Compound	Space group	Theory	Result
PtSc₆Se₅	C2/m	r2SCAN meta-GGA	states at Fermi level with spin-orbit coupling 0.27 per eV per atom
CrIr	Cmmm	r2SCAN meta-GGA	states at Fermi level with spin-orbit coupling 0.55 per eV per atom; cohesive energy with spin-orbit coupling 5.19 eV/atom
La₂TiAu₃Al₄	P4̄m2	r2SCAN meta-GGA	states at Fermi level with spin-orbit coupling 0.61 per eV per atom
NbFe₄Pt₅	P4/mmm	r2SCAN meta-GGA	states at Fermi level with spin-orbit coupling 0.62 per eV per atom; cohesive energy with spin-orbit coupling 5.45 eV/atom
SrPtIn₃	Pnma	r2SCAN meta-GGA	states at Fermi level with spin-orbit coupling 0.31 per eV per atom
Cr₂TiTe₆	C2/m	r2SCAN+rVV10	states at Fermi level with spin-orbit coupling 0.34 per eV per atom
V₆SnSb	Pm3̄	r2SCAN meta-GGA	states at Fermi level with spin-orbit coupling 0.87 per eV per atom
Sr2RhPtN	P4/mmm	r2SCAN meta-GGA	states at Fermi level with spin-orbit coupling 0.19 per eV per atom